Simulation summary

Task: estimate the HSE06 result for Sr3Al2As4 (C2/c, no. 15).
Answer: Al–neighbour distance averaged over the 4 closest atoms 2.494 Å

Task: estimate the PBEsol result for Ga3Al2InSb3As3 (P1).
Answer: Al–neighbour distance averaged over the 4 closest atoms 2.565 Å

Q: What does r2SCAN+D3(BJ) give for Al4TeSeS2 (Cm, no. 8)?
A: The Al–neighbour distance averaged over the 4 closest atoms is 2.468 Å.

Task: estimate the r2SCAN result for In2AlGa2P3S3 (Pmm2, no. 25).
Answer: Al–neighbour distance averaged over the 4 closest atoms 2.365 Å

Task: estimate the r2SCAN+D3(BJ) result for Al5GaS6 (Cm).
Answer: Al–neighbour distance averaged over the 4 closest atoms 2.364 Å

Task: estimate the HSE06+D3 result for Al2Se5 (Cc, no. 9).
Answer: Al–neighbour distance averaged over the 4 closest atoms 2.417 Å